Simulation summary

- Pb3Ti2SnO9 in Cm: r²SCAN volume per atom 13.0 Å^3/atom